Relaxed structures from a DFT study of Si on Hf's site near the interface of orthorhombic Hf0.5Zr0.5O2(100) on amorphous SiO2

They can include metastable forms and reference structures, such as a clean host or a free molecule. Learned potentials proposed many of the starting structures, and made any amorphous part.

A periodic cell (Hf24O174Si38Zr25, charge -1, net moment 1 μB), relaxed in HSE06:
261
Lattice="11.3069 0 0 0.0483 11.343 0 0 0 25.8547" pbc="T T T"
O 9.702 7.938 0.001
O 11.208 10.221 0.04
O 2.902 5.967 0.127
O 6.766 1.016 0.207
O 4.971 7.613 0.212
O 7.287 8.817 0.232
O 9.33 1.851 0.274
O 0.376 6.755 0.295
O 4.918 4.097 0.391
O 2.459 10.887 0.369
Zr 2.421 1.797 0.978
Zr 9.126 4.083 0.952
Hf 1.119 4.96 0.984
Hf 3.564 9.253 1.036
Zr 11.302 8.559 1.191
Zr 4.65 5.799 1.294
Zr 6.847 10.628 1.308
Hf 10.469 0.577 1.449
Hf 5.915 2.744 1.367
Hf 8.232 7.355 1.382
O 4.249 1.579 1.803
O 10.93 3.674 1.839
O 6.596 6.177 1.842
O 8.808 10.723 1.754
O 1.861 8.443 1.873
O 7.691 3.275 2.405
O 5.295 10.038 2.385
O 0.945 1.05 2.456
O 2.023 3.352 2.473
O 9.905 7.892 2.539
O 3.165 5.533 2.614
O 8.894 5.573 2.566
O 4.129 7.847 2.612
O 11.046 10.194 2.68
O 6.476 0.961 2.789
O 0.702 6.135 2.906
O 7.481 8.694 2.912
O 5.286 4.024 2.97
O 3.032 10.724 3.032
O 9.81 1.598 3.111
Zr 4.606 0.466 3.645
Zr 0.26 2.831 3.625
Zr 7.061 5.075 3.636
Zr 2.418 7.287 3.622
Zr 9.295 9.641 3.706
Hf 5.607 8.517 3.91
Hf 3.446 4.063 4.03
Hf 10.31 6.268 4.01
Hf 1.283 10.849 3.969
Hf 7.95 1.756 4.063
O 5.771 6.456 4.403
O 3.595 1.98 4.514
O 10.394 4.248 4.508
O 1.256 8.775 4.482
O 8.178 11.041 4.555
O 0.563 1.258 5.015
O 7.309 3.514 4.976
O 9.606 8.052 5.033
O 5.1 10.292 5.018
O 2.758 5.786 5.091
O 8.467 5.811 5.191
O 3.934 8.068 5.242
O 1.721 3.507 5.253
O 10.738 10.37 5.258
O 6.335 1.206 5.464
O 6.864 8.62 5.569
O 9.254 2.05 5.733
O 4.715 4.26 5.709
O 0.214 6.525 5.695
O 2.508 11.096 5.7
Zr 6.929 10.571 6.237
Zr 2.38 1.787 6.329
Zr 9.097 4.102 6.311
Zr 4.617 6.347 6.287
Zr 0.098 8.606 6.262
Hf 10.47 0.652 6.51
Hf 5.883 2.87 6.65
Hf 8.16 7.413 6.604
Hf 3.676 9.706 6.648
Hf 1.377 5.122 6.662
O 6.425 6.316 7.128
O 1.923 8.592 7.117
O 4.196 1.724 7.233
O 10.941 3.995 7.192
O 8.614 11.266 7.394
O 7.539 3.644 7.519
O 0.791 1.189 7.596
O 3.153 5.695 7.663
O 9.965 7.921 7.683
O 5.427 10.327 7.682
O 8.801 5.723 7.836
O 11.009 10.258 7.768
O 1.984 3.415 7.94
O 4.269 8.028 7.859
O 6.669 1.383 8.225
O 7.505 8.729 8.2
O 0.777 6.263 8.334
O 5.215 3.971 8.43
O 3.045 10.863 8.358
O 9.603 1.881 8.454
Si 8.215 1.052 8.598
Zr 9.29 9.625 8.833
Zr 2.498 7.449 8.877
Zr 0.165 2.956 9.001
Zr 6.957 5.121 8.957
Zr 4.797 0.713 9.079
Hf 10.223 6.383 9.218
Hf 1.212 10.866 9.153
Hf 5.709 8.707 9.296
Hf 3.422 4.061 9.354
O 1.211 8.818 9.628
O 5.715 6.614 9.675
O 8.263 0.043 9.877
O 3.428 1.985 9.922
O 10.318 4.368 9.868
O 0.558 1.256 10.109
O 2.724 5.859 10.24
O 9.615 8.164 10.224
O 5.126 10.437 10.264
O 10.689 10.41 10.329
O 8.436 6.004 10.385
O 3.881 8.205 10.525
O 1.569 3.578 10.623
O 7.157 3.851 10.613
O 5.887 1.41 10.799
O 7.064 8.995 10.865
O 0.053 6.622 11.004
O 4.558 4.305 11.089
O 2.26 10.906 11.106
Zr 4.459 6.409 11.428
Zr 0.125 8.725 11.433
Zr 2.168 1.6 11.522
O 9.2 2.283 11.507
Zr 8.954 4.233 11.55
Hf 9.987 0.494 11.67
Zr 6.677 11.036 11.713
Hf 8.233 7.582 11.819
Hf 1.22 5.314 11.878
Hf 5.896 3.062 12.116
O 6.371 6.444 12.153
O 1.811 8.322 12.281
Hf 3.366 9.539 12.286
O 10.89 4.09 12.543
O 8.452 11.063 12.488
O 0.326 1.527 12.628
O 3 5.891 12.836
O 9.897 8.23 12.867
O 10.958 10.392 12.942
O 3.502 1.113 12.951
O 8.742 5.86 13.011
O 4.608 7.828 13.143
O 5.135 10.476 13.096
O 6.151 1.309 13.263
O 1.891 3.361 13.286
O 7.408 3.863 13.33
Si 0.276 2.934 13.402
Si 6.096 7.329 13.547
O 7.271 8.382 13.477
O 4.538 3.496 13.63
Si 4.795 0.597 13.804
O 0.799 5.959 13.785
Si 10.326 9.33 14.002
O 2.7 9.938 14.147
Si 7.772 5.225 14.167
Si 2.277 6.208 14.324
Si 3.159 3.593 14.398
O 6.472 6.147 14.627
O 0.299 8.797 14.819
O 11.019 2.723 14.855
O 9.194 9.621 15.126
O 2.878 4.974 15.187
O 2.545 7.531 15.188
Si 1.874 9.009 15.155
O 4.696 0.714 15.435
O 2.837 2.445 15.505
O 8.646 5.059 15.521
O 0.34 0.334 15.975
Si 11.046 1.81 16.175
Si 4.065 1.887 16.382
O 9.535 7.39 16.488
O 9.498 1.621 16.594
O 5.048 3.18 16.574
Si 9.219 8.976 16.623
Si 9.397 5.806 16.744
O 1.789 9.617 16.681
O 10.79 5.039 17.062
Si 0.542 10.538 17.136
O 0.534 2.66 17.296
O 7.487 3.081 17.376
O 7.794 9.165 17.432
O 10.448 9.727 17.387
Si 6.026 3.592 17.785
O 3.636 1.445 17.891
Si 8.708 2.185 17.875
Si 11.085 3.832 18.111
O 8.634 5.594 18.14
O 6.09 5.167 18.183
O 0.789 0.018 18.505
O 8.13 0.936 18.703
O 9.746 3.112 18.714
Si 7.085 8.921 18.894
Si 7.335 5.819 19.027
O 5.541 2.755 19.079
O 5.47 9.059 19.178
O 0.688 4.33 19.322
O 7.315 7.392 19.314
Si 4.229 1.858 19.355
O 1.311 6.887 19.684
O 7.789 9.961 19.911
Si 8.467 0.051 20.002
O 0.604 9.367 20.033
Si 0.33 10.939 19.978
O 4.675 0.527 20.129
O 10.081 11.194 20.152
O 3.289 2.655 20.425
O 7.464 5.06 20.441
Si 1.183 5.425 20.365
O 3.107 8.7 20.433
Si 1.567 8.221 20.566
Si 4.711 8.785 20.607
O 2.642 5.085 20.936
O 1.006 0.414 21.149
O 7.994 0.874 21.282
O 5.083 4.341 21.265
O 5.23 7.44 21.348
Si 3.566 3.893 21.465
O 0.192 5.514 21.646
Si 4.684 0.157 21.708
Si 6.595 4.601 21.718
O 5.083 9.936 21.688
O 1.045 7.939 22.077
O 7.244 3.243 22.277
O 3.267 0.394 22.386
Si 7.241 1.647 22.443
O 5.742 1.06 22.525
Si 1.697 0.625 22.579
O 6.53 5.764 22.844
Si 0.461 6.609 22.818
Si 5.493 7.01 22.889
O 3.348 3.651 23.055
O 1.394 2.098 23.176
O 4.115 6.657 23.633
O 10.417 6.727 23.683
O 6.189 8.211 23.739
O 1.234 10.89 23.683
O 8.068 1.355 23.803
O 1.643 6.206 23.821
Si 2.501 2.817 24.164
Si 2.854 6.913 24.647
O 3.309 1.703 24.985
O 2.694 8.44 25.142
Si 5.9 8.652 25.249
Si 7.938 1.859 25.307
Si 10.216 6.401 25.276
Si 1.147 11.066 25.272
O 1.878 3.543 25.525
O 10.709 4.77 25.547
O 7.453 3.362 25.644
O 5.23 10.071 25.637
O 0.601 1.185 25.796
O 8.662 5.853 25.812

A periodic cell (Hf24O174Si38Zr25, charge -2), relaxed in HSE06:
261
Lattice="11.3069 0 0 0.0483 11.343 0 0 0 25.8547" pbc="T T T"
O 9.713 7.972 0.023
O 11.236 10.222 0.048
O 2.901 5.991 0.145
O 6.765 1.052 0.155
O 4.964 7.641 0.242
O 7.286 8.839 0.248
O 9.339 1.866 0.258
O 0.381 6.783 0.302
O 4.931 4.144 0.362
O 2.479 10.92 0.381
Zr 9.135 4.113 0.941
Zr 2.418 1.82 0.976
Hf 1.118 4.984 0.994
Hf 3.584 9.306 1.113
Zr 11.319 8.574 1.224
Hf 5.918 2.781 1.332
Zr 4.658 5.823 1.309
Zr 6.854 10.684 1.292
Hf 10.479 0.583 1.435
Hf 8.24 7.385 1.401
O 8.807 10.743 1.73
O 4.252 1.616 1.776
O 10.934 3.698 1.826
O 6.604 6.198 1.84
O 1.884 8.452 1.889
O 0.953 1.068 2.446
O 7.695 3.309 2.356
O 5.338 10.072 2.411
O 2.025 3.385 2.452
O 3.176 5.569 2.631
O 8.902 5.599 2.563
O 9.915 7.917 2.563
O 6.48 1.012 2.717
O 4.168 7.899 2.676
O 11.037 10.219 2.687
O 5.284 4.068 2.947
O 0.705 6.155 2.909
O 7.501 8.679 2.945
O 3.04 10.728 3.012
O 9.817 1.629 3.073
Zr 4.624 0.503 3.635
Zr 0.268 2.837 3.625
Zr 7.069 5.113 3.634
Zr 2.444 7.316 3.648
Zr 9.282 9.667 3.745
Hf 7.971 1.794 3.986
Hf 3.437 4.077 4.026
Hf 10.312 6.294 4.023
Hf 5.672 8.579 3.991
Hf 1.279 10.859 3.987
O 3.549 1.992 4.464
O 10.375 4.247 4.482
O 5.845 6.521 4.458
O 1.275 8.779 4.492
O 8.123 11.089 4.496
O 7.319 3.528 4.913
O 0.537 1.265 5.01
O 5.083 10.339 5.029
O 2.762 5.804 5.107
O 9.589 8.08 5.058
O 1.706 3.529 5.229
O 8.472 5.823 5.192
O 6.213 1.276 5.301
O 3.976 8.073 5.279
O 10.756 10.35 5.255
O 9.188 2.012 5.71
O 4.712 4.27 5.694
O 0.203 6.519 5.697
O 6.988 8.806 5.652
O 2.501 11.085 5.696
Zr 2.332 1.78 6.311
Zr 9.09 4.089 6.27
Zr 4.602 6.346 6.317
Zr 0.086 8.611 6.292
Zr 6.879 10.888 6.3
Hf 10.376 0.611 6.581
Hf 5.85 2.859 6.629
Hf 8.115 7.403 6.634
Hf 1.364 5.117 6.67
Hf 3.669 9.693 6.655
O 6.415 6.295 7.149
O 1.931 8.553 7.118
O 8.725 10.758 7.106
O 4.167 1.693 7.185
O 10.932 3.96 7.157
O 7.493 3.662 7.43
O 0.829 1.13 7.585
O 9.908 7.955 7.65
O 5.436 10.255 7.65
O 3.154 5.655 7.679
O 8.805 5.682 7.824
O 11.067 10.211 7.822
O 6.702 1.163 7.946
O 1.965 3.396 7.923
O 4.262 7.991 7.881
O 9.717 1.63 8.344
O 0.757 6.263 8.322
O 7.539 8.593 8.309
O 3.074 10.818 8.368
O 5.224 3.872 8.464
Zr 2.495 7.428 8.89
Zr 9.248 9.747 8.879
Zr 4.839 0.685 9.018
Zr 0.145 2.891 8.951
Zr 6.964 5.045 8.982
Si 8.114 1.674 9.114
Hf 10.189 6.391 9.199
Hf 1.236 10.855 9.161
Hf 5.736 8.646 9.291
Hf 3.4 4.018 9.368
O 5.69 6.529 9.68
O 1.241 8.801 9.658
O 8.251 0.067 9.845
O 10.304 4.303 9.842
O 3.427 1.936 9.882
O 0.571 1.234 10.121
O 2.706 5.842 10.245
O 9.611 8.168 10.223
O 5.183 10.419 10.203
O 8.445 5.982 10.361
O 10.704 10.395 10.357
O 1.58 3.55 10.614
O 3.894 8.173 10.559
O 5.917 1.425 10.732
O 7.023 4.016 10.822
O 7.041 8.956 10.902
O 0.037 6.588 10.984
O 4.462 4.246 11.134
O 2.298 10.888 11.132
Zr 4.456 6.364 11.443
Zr 0.107 8.686 11.424
Zr 2.191 1.59 11.503
Zr 8.939 4.167 11.535
Hf 9.99 0.447 11.717
O 9.163 2.232 11.725
Zr 6.694 11.026 11.652
Hf 8.232 7.549 11.817
Hf 1.218 5.292 11.864
Hf 5.851 3.052 12.176
O 6.359 6.446 12.16
O 1.783 8.287 12.308
Hf 3.355 9.481 12.292
O 10.902 4.067 12.515
O 8.457 10.954 12.468
O 0.353 1.493 12.64
O 3.545 1.169 12.942
O 2.987 5.876 12.855
O 9.899 8.184 12.885
O 8.713 5.789 12.988
O 10.96 10.36 12.965
O 5.112 10.459 13.052
O 6.177 1.26 13.235
O 4.6 7.803 13.18
O 1.892 3.354 13.288
Si 0.279 2.913 13.382
O 7.36 3.802 13.438
O 7.291 8.343 13.503
Si 6.096 7.314 13.562
O 4.541 3.523 13.705
Si 4.809 0.572 13.777
O 0.771 5.952 13.772
Si 10.315 9.295 14.008
Si 7.754 5.189 14.179
O 2.691 9.922 14.16
Si 2.243 6.197 14.327
Si 3.134 3.591 14.418
O 6.465 6.129 14.641
O 11.033 2.732 14.848
O 0.281 8.785 14.855
O 9.184 9.613 15.13
O 2.816 4.962 15.212
O 2.517 7.513 15.205
Si 1.861 8.998 15.165
O 4.71 0.705 15.414
O 2.829 2.428 15.521
O 8.657 5.083 15.529
O 0.353 0.348 15.978
Si 11.06 1.825 16.167
Si 4.077 1.871 16.366
O 9.538 7.406 16.529
O 9.51 1.631 16.584
O 5.052 3.17 16.574
Si 9.214 8.99 16.631
O 1.78 9.617 16.693
Si 9.398 5.817 16.754
O 10.793 5.053 17.079
Si 0.54 10.55 17.137
O 0.535 2.675 17.3
O 7.493 3.083 17.369
O 7.786 9.185 17.438
O 10.435 9.758 17.394
Si 6.031 3.591 17.777
O 3.663 1.424 17.884
Si 8.714 2.185 17.862
Si 11.081 3.84 18.119
O 6.091 5.166 18.181
O 8.636 5.594 18.152
O 0.785 0.036 18.507
O 8.14 0.926 18.68
O 9.744 3.109 18.715
Si 7.079 8.933 18.897
Si 7.331 5.825 19.027
O 5.554 2.758 19.078
O 5.467 9.075 19.193
Si 4.242 1.859 19.347
O 0.666 4.338 19.345
O 7.303 7.399 19.304
O 1.303 6.897 19.689
O 7.79 9.967 19.918
Si 8.467 0.059 19.993
O 0.604 9.378 20.019
Si 0.329 10.95 19.978
O 4.692 0.537 20.135
O 10.079 11.204 20.163
O 3.295 2.663 20.406
O 7.456 5.085 20.45
Si 1.175 5.437 20.376
O 3.105 8.711 20.435
Si 1.563 8.235 20.564
Si 4.708 8.799 20.621
O 2.642 5.093 20.921
O 1.008 0.415 21.154
O 7.982 0.905 21.253
O 5.079 4.353 21.259
O 5.228 7.459 21.367
Si 3.563 3.9 21.453
Si 4.69 0.175 21.716
Si 6.585 4.622 21.724
O 0.202 5.536 21.669
O 5.075 9.951 21.701
O 1.039 7.968 22.074
O 7.238 3.263 22.275
O 3.271 0.425 22.379
Si 7.249 1.666 22.435
O 5.753 1.071 22.534
Si 1.699 0.639 22.584
Si 0.466 6.643 22.834
O 6.517 5.779 22.854
Si 5.486 7.032 22.913
O 3.336 3.662 23.039
O 1.384 2.113 23.168
O 4.11 6.686 23.655
O 10.419 6.773 23.69
O 1.255 10.896 23.685
O 8.101 1.376 23.777
O 1.649 6.255 23.836
O 6.185 8.231 23.764
Si 2.491 2.835 24.16
Si 2.854 6.958 24.681
O 3.304 1.722 24.97
O 2.701 8.482 25.174
Si 7.956 1.888 25.282
Si 10.221 6.438 25.286
Si 5.893 8.673 25.277
Si 1.171 11.069 25.278
O 1.873 3.566 25.515
O 10.717 4.805 25.534
O 7.475 3.393 25.601
O 5.231 10.099 25.657
O 0.606 1.191 25.779
O 8.669 5.888 25.812
